{"formula": "OH-terminated amorphous Ta2O5 (4.7 OH nm⁻²)", "case": "Cl atom (in Cl3Ti; bonded to Ti; accepting an H bond from O; one of 3 alike) of the adsorbed product of the step O-H* + TiCl4 → O-TiCl3* + HCl, coverage 0.79 per nm²", "xc": "r2SCAN ΔSCF on r2SCAN+rVV10 geometries", "remark": "not checked against measurements; one small patch, and a learned potential made the glass; the surface is metastable, as it has a lower form; the product may have lower forms", "Cl 2p3/2 binding energy shift relative to Cl bonded to Ti in gas-phase TiCl4 [eV]": -2.87, "Cl 2p3/2 CLS in the initial-state approximation, relative to Cl bonded to Ti in isolated TiCl4 molecules [eV]": -1.67, "final-state effect on the Cl 2p3/2 core-electron binding energy shift from Cl bonded to Ti in gaseous TiCl4 [eV]": -1.20}
{"formula": "the aqueous oxidation of the Ge-Si bond of Ge(OH)3-SiH3 (a cluster model of SiGe) by H2O2 with F⁻", "case": "3 further explicit waters, etchant at 1 mol/L, its parts already together, multistep oxidation", "xc": "ωB97M-V/C-PCM//B3LYP-D4", "remark": "this method missed its lab check; the change with temperature is unreliable; B3LYP-D4 and ωB97M-V disagree, so the saddle may be misplaced; ωB97M-V's barriers for Ge and SiGe are far above those from measured etch rates", "log10 of the per-bond transition state theory rate in s⁻¹ at 80 °C with 1 M preformed etchant complex": -1.1}
{"formula": "gaseous CHF2Cl", "case": "name: chlorodifluoromethane", "xc": "G0W0@ωB97X-D3(BJ)//ωB97X-D3(BJ)", "BE of occupied level 7 (levels counted from the highest, degeneracies grouped) [eV]": 18.8, "BE of occupied level 8 (levels counted from the highest, degeneracies grouped) [eV]": 19.9}
{"formula": "cleavage of the Si–H bond in the silicon cluster model Si(SiH3)3–H by HF in aqueous solution", "case": "6 further explicit waters, etchant at 1 mol/L, associative path", "xc": "PBE0-D3(BJ)/SMD//B3LYP-D4", "remark": "this method missed its lab check", "maximum Gibbs energy rise from the reactants or any minimum to a later transition state at 25 °C [kJ/mol]": 92.1, "log10 of the per-bond transition state theory rate in s⁻¹ at 25 °C in 1 M etchant": -3.3}
{"formula": "amorphous Ga-Zn oxide (Ga:Zn = 5:1)", "case": "Ga atom (with a share of the trapped electrons; neighbours O at 1.90, 1.95 and 1.96 Å; nearest metal Ga at 2.57 Å; 1.74 Å from the defect) at an O vacancy holding one H (charge -1; as H on metal; the missing O was bonded to 3 Ga; nearest metals Ga at 1.6 Å, Ga at 1.7 Å, Ga at 2.2 Å, Ga at 3.2 Å and Ga at 3.3 Å)", "xc": "HSE06 on r2SCAN geometries", "remark": "such values missed their lab check; a learned potential made the glass; metals trap two of the electrons", "⁷¹Ga quadrupole coupling constant (C_Q) [MHz]": -21.2, "EFG asymmetry parameter η": 0.31}
{"formula": "gaseous Ta(NEt)Br3", "case": "name: tribromo(ethylimido)tantalum", "xc": "G0W0@ωB97X-D3(BJ)//ωB97X-D3(BJ)", "remark": "not checked against measurements", "BE of occupied level 13 (levels counted from the highest, degeneracies grouped) [eV]": 19.9, "BE of occupied level 14 (levels counted from the highest, degeneracies grouped) [eV]": 23.2, "BE of occupied level 15 (levels counted from the highest, degeneracies grouped) [eV]": 23.8, "BE of occupied level 16 (levels counted from the highest, degeneracies grouped) [eV]": 26.6}
{"formula": "SiH3Cl adsorbed on Si-terminated CoSi2(111) precovered with 3.4 acac per nm²", "case": "1.49 nm² cell, acac: acetylacetonate", "xc": "r2SCAN+rVV10//rev-vdW-DF2", "remark": "the same calculation in rev-vdW-DF2 missed its lab check on clean surfaces; the layer has a lower arrangement that the search missed", "adsorption energy ΔE_ads (exothermic negative) [eV]": -0.25}
{"formula": "amorphous 1:4:1 indium-gallium-zinc oxide", "case": "Ga atom (neighbours O at 1.83, 1.83, 1.86 and 1.97 Å; nearest metal Zn at 3.08 Å; 2.37 Å from the defect) at interstitial H (charge +1; as a hydroxyl; nearest metals Ga at 2.4 Å, Ga at 2.4 Å, Ga at 2.7 Å, In at 3.1 Å and Ga at 3.1 Å)", "xc": "r2SCAN meta-GGA", "remark": "not checked against measurements; a learned potential made the glass; without the cell's charged background, about 0.2 eV higher per unit of positive charge; with the core hole its sign may differ", "Ga 1s XPS binding energy shift (initial-state approximation) referenced to the mean of all Ga sites in the defect-free film [eV]": 0.35, "defect-induced initial-state shift in the Ga 1s binding energy of the same atom [eV]": 0.43}
{"formula": "amorphous InGaZnO4 of low density (5.53 g/cm³)", "case": "In atom (neighbours O at 2.14, 2.15, 2.18, 2.25 and 2.31 Å; nearest metal Ga at 3.13 Å; 2.06 Å from the defect) at an O vacancy with one H 2.1 Å away (charge 0; as H on metal; the missing O was bonded to 2 In and 1 Zn; the metals nearest to the vacant site are In at 2.1 Å, In at 2.1 Å, Zn at 2.4 Å, Zn at 3.6 Å and Zn at 3.6 Å)", "xc": "HSE06 on r2SCAN geometries", "remark": "not checked against measurements; a learned potential made the glass; the structure isn't a minimum in HSE06; it may ionize in a larger cell; this method's Ga and In couplings were 30 to 70% too small in two measured radicals; the isotropic part lacks core polarization; this form is never the stable one in HSE06", "isotropic hyperfine interaction with the indium-115 nucleus [MHz]": 1444, "smallest-magnitude principal value of the ¹¹⁵In hyperfine tensor [MHz]": 1406, "second-strongest principal hyperfine coupling to the indium-115 nucleus [MHz]": 1408, "¹¹⁵In hyperfine coupling tensor principal component (largest in magnitude) [MHz]": 1517}
{"formula": "AlI3* → AlI2* + I*, Al/Ni-terminated NiAl(110), 2.4 acac nm⁻² precoverage", "case": "1.64 nm² cell, acac: acetylacetonate", "xc": "optB88-vdW//rev-vdW-DF2", "remark": "the same calculation in rev-vdW-DF2 missed its lab check on clean surfaces' barriers; it may split as it lands; the saddle has no imaginary mode on a rigid slab; DFT didn't follow the whole path", "activation energy from the adsorbed reactant [eV]": 0.06}
{"formula": "Ruddlesden-Popper Sr4Ti3O10 with 1 La for Sr and 1 Sc for Ti in 2 formula units", "case": "lowest arrangement found, stress-free, space group P1, the ideal Ruddlesden-Popper cell's axes a ≤ b", "xc": "r2SCAN+rVV10", "remark": "not checked against measurements; the Ruddlesden-Popper cell can't hold tilts that may lower it; the cell is polar, so this may be a frozen ferroelectric's response; includes local shifts around the defects", "point-charge polarization with formal ionic charges [μC cm⁻²]": 4.6}
{"formula": "rearranged form of amorphous Al2O3 with F, after adsorbing 5.4 HF per nm²", "case": "removal of one surface atom as H2O(g), 1.11 nm² cell", "xc": "RPBE//r2SCAN+rVV10", "remark": "not checked against measurements; a rebuilt layer, which a real surface needn't reach; an upper bound; one patch of a glass that a learned potential made", "removal energy at the easiest site found, with any ligands taken from the surface [eV]": 0.71}